DFT results

The point defect La(Zr) in ordered Hf0.5Zr0.5O2 [Pc] (M_tot = 2 μ_B at q = +1, M_tot = 1 μ_B at q = 0) was studied in DFT-HSE06 (remark: the same atoms are lower as another defect; such energies were too low in their lab check), where its vertical emission energy if radiative (electron capture at charge +1) equals 3.67 eV.
Within DFT-HSE06, Ir on In's site in bixbyite In2O3 [Ia-3] (on the In site with 6 O neighbours at a mean 2.18 Å, net spin 3 μB at charge +3 and 2 μB at charge +2) (remark: such energies were too low in their lab check) is found to have a vertical emission energy if radiative (electron capture at charge +3) of 1.57 eV.
Within DD-r2SCAN, the V(Ga)-N(O) associate in monoclinic Ga2O3 (mean bond lengths 1.84 Å to the 4 O neighbours of the Ga site and 1.87 Å to the 3 Ga neighbours of the O site, net magnetization 1 μB at charge +1 and 2 μB at charge 0, metastable configuration of charge +1) (remark: it has rearranged away from the named sites; the same atoms are lower as another defect; one charge is never the lowest (negative U); the host also self-traps holes; such values missed their lab check) is found to have a vertical emission energy if radiative (hole capture at charge 0) of 0.84 eV.
Within HISS, the H(i)-Ba(Hf) associate in monoclinic HfO2 [P2_1/c] (M_tot = 1 μ_B at q = -2, M_tot = 0 μ_B at q = -3) (remark: one charge is never the lowest (negative U); the host also self-traps holes; such values missed their lab check) is found to have a vertical emission energy if radiative (hole capture at charge -3) of 1.40 eV and a vertical photoionization energy (hole release from charge -2) of 5.37 eV.
Se on Si's site next to Te on Si's site in diamond cubic Si [Fd-3m] (net spin 0 μB at charge +2 and 1 μB at charge +1) was studied in DD-r2SCAN (remark: such values missed their lab check), where its vertical emission energy if radiative (electron capture at charge +2) equals 0.42 eV, its vertical photoionization energy (electron release from charge +1) equals 0.49 eV, its vertical emission energy if radiative (hole capture at charge +1) equals 0.66 eV and its vertical photoionization energy (hole release from charge +2) equals 0.73 eV.
Within HISS, the O(i)-C(i) associate in 4H-SiC (M_tot = 1 μ_B at q = +1, M_tot = 0 μ_B at q = 0) (remark: such values missed their lab check) is found to have a vertical emission energy if radiative (electron capture at charge +1) of 0.63 eV, a vertical photoionization energy (electron release from charge 0) of 2.30 eV, a vertical emission energy if radiative (hole capture at charge 0) of 1.38 eV and a vertical photoionization energy (hole release from charge +1) of 3.05 eV.
Within DFT-HSE06, Hf on Si's site next to Mg on Si's site in β-Si3N4 [P63/m] (net spin 1 μB at charge +1 and 0 μB at charge 0, in a metastable form at charge 0) (remark: such energies were too low in their lab check) is found to have a vertical emission energy if radiative (electron capture at charge +1) of 4.70 eV and a vertical photoionization energy (hole release from charge +1) of 1.06 eV.
The point defect Ni(La) in A-La2O3 (net spin moment: 2 μB for charge -1, 1 μB for charge -2, metastable defect configuration for charge -1) was studied in HISS (remark: it has rearranged away from the named sites; the host also self-traps holes; such values missed their lab check), where its vertical emission energy if radiative (hole capture at charge -2) equals 2.57 eV and its vertical photoionization energy (hole release from charge -1) equals 5.11 eV.